Simulation summary

When tetragonal FeIr₈ (I4/mmm) is calculated with r²SCAN, the enthalpy of formation is -0.03 eV/atom.
When trigonal Na₂Mg₆(CO₃)₇ (P3̄c1) is calculated with HSE06 (remark: the crystal is unstable), the energy required to liberate one CO₂ molecule is 1.02 eV per molecule.
When triclinic RuV₂O₆ (P1̄) is calculated with r²SCAN+U, the density ρ is 5.48 g/cm^3, the energy relative to competing phases is 6 meV atom⁻¹ and the N(EF) is 0.16 per eV per atom.
When Na2MnFe2(PO4)3 (C2/c) is calculated with r²SCAN+U, the enthalpy of formation is -2.36 eV/atom.
When monoclinic Mn₅Fe₂S₈ (P2) is calculated with r²SCAN, the density ρ is 3.34 g/cm^3, the energy relative to competing phases is 29 meV atom⁻¹ and the cohesive energy of the solid is 4.18 eV/atom.
When Ca2CrOsO6 (P21/c) is calculated with r²SCAN+U, the shear modulus is 97 GPa and the Young's modulus (Y) is 248 GPa.
We ran r²SCAN+rVV10 on monoclinic V₃Sb₂ (C2/m) and found that its largest atom-resolved magnetic moment is 1.37 Bohr magnetons, its saturation magnetization is 0.21 T, its abs(P(EF)) is 11 % and its min(E_non-FM) − EFM is -32.6 meV per magnetic atom.
We ran r²SCAN on NdHfAl2 (P21/m) (remark: 4f moments left out) and found that its total magnetic moment per atom is 0.00 μB/atom.
We ran r²SCAN on cubic HoIr₃B (Pm3̄m) (remark: 4f levels left out) and found that its calculated band gap Eg is 0.00 eV.
When La2NiSnS6 (Pmn21) is calculated with r²SCAN+rVV10, the largest atom-resolved magnetic moment is 1.41 Bohr magnetons, the saturation magnetization is 0.00 T and the min(E_non-FM) − EFM is -2 meV per magnetic atom.
We ran r²SCAN on the tetragonal Ti₄Cr₂InGe(112) surface (P4̄m2) and found that its work function Φ is 4.19 eV.
We ran r²SCAN on BaInAlSi (Cm) and found that its density ρ is 4.73 g/cm^3, its energy relative to competing phases is 41 meV atom⁻¹, its cohesive energy of the solid is 3.61 eV/atom and its N(EF) is 0.04 per eV per atom.
We ran r²SCAN on tetragonal GeMoO₄ (P4̄2₁m) and found that its total magnetic moment per atom is 0.00 μB/atom.
When rhombohedral La₃Hf₄N₃ (R3̄m) is calculated with r²SCAN, the density ρ is 10.20 g/cm^3, the cohesive energy of the solid is 6.19 eV/atom and the N(EF) is 0.642 per eV per atom.
When monoclinic Rb₂PbSn (C2/c) (start: r²SCAN) is calculated with G0W0@r²SCAN, the lowest direct r2SCAN+G0W0 bandgap is 1.49 eV and the difference between the direct and fundamental band gaps (G0W0 from r2SCAN) is 0.20 eV.
When monoclinic V₂ZnSi₃ (C2) is calculated with r²SCAN, the enthalpy of formation is -0.36 eV/atom.
When monoclinic CsBiSe₂ (C2/c) (light: 520, lifetime: 1, gap: HSE06, bands: semilocal) is calculated with HSE06, with r²SCAN's spin-orbit correction, the calculated energy gap of the cell's light-absorbing material is 1.92 eV.
We ran HSE06 on cubic BaSrAlRuO₆ (F4̄3m) and found that its largest atom-resolved magnetic moment is 1.58 Bohr magnetons, its saturation magnetization is 0.00 T and its min(E_non-FM) − EFM is -43 meV per magnetic atom.
We ran r²SCAN on triclinic Y₂Zr₂O₇ (yttrium zirconate) (P1̄) and found that its incompressibility is 174 GPa.
We ran r²SCAN+rVV10 on InAlSe2 (I4/mcm) and found that its enthalpy of formation is -0.78 eV/atom.
When orthorhombic Y₂MgO₄ (Imm2) is calculated with r²SCAN, the total magnetic moment per atom is 0.00 μB/atom.
When defect chalcopyrite zinc aluminum selenide is calculated with r²SCAN, the total magnetic moment per atom is 0.00 μB/atom.
We ran r²SCAN on monoclinic W₂FeSn (P2/m) and found that its enthalpy of formation is 0.07 eV/atom.
We ran r²SCAN+rVV10 on monoclinic Mg₃ZrO₅ (C2/m) and found that its total magnetic moment per atom is 0.00 μB/atom.
When rhombohedral KNa₃Cr₄Te₈ (R3̄m) is calculated with HSE06, the calculated smallest valence-to-conduction band separation at the same k-point is 1.06 eV.
When cubic ScFeOs₂ (Fm3̄m) is calculated with r²SCAN, the largest atom-resolved magnetic moment is 3.25 Bohr magnetons, the saturation magnetization is 0.00 T, the abs(P(EF)) is 0.00 % and the min(E_non-FM) − EFM is -14 meV per magnetic atom.
When monoclinic Sc₇Zr₂S₁₁ (C2/m) is calculated with r²SCAN+rVV10, the total magnetic moment per atom is 0.00 μB/atom.
When the (20-1) surface of VCrMn4Co6B6 (Pm) is calculated with r²SCAN, the surface energy σ is 2.92 J/m².
When La2Si2O7 (Pnma) is calculated with HSE06, the total magnetic moment per atom is 0.00 μB/atom.
We ran r²SCAN+rVV10 on the (30-1) surface of Co2Mn3SiO10(OH)2 (P2/m) and found that its ionisation energy is 6.39 eV.
When orthorhombic RuCu (Pmma) is calculated with r²SCAN (remark: the magnetic order is undecided), the largest atom-resolved magnetic moment is 0.30 Bohr magnetons, the saturation magnetization is 0.00 T, the abs(P(EF)) is 0.00 % and the min(E_non-FM) − EFM is -2 meV per magnetic atom.
When Fe4Ni3PtSi16 (P4/mmm) is calculated with r²SCAN, quasi-harmonic to first order, the average linear CTE at 300 K (r2SCAN) is 8.8 ×10⁻⁶ K⁻¹, the r²SCAN mean coefficient of linear thermal expansion (CLTE) between 300 and 1000 K is 10.0 ×10⁻⁶ K⁻¹, the Grüneisen γ (300 K, r²SCAN) is 1.76 and the r2SCAN thermal pressure coefficient at 300 K is 4.78 MPa/K.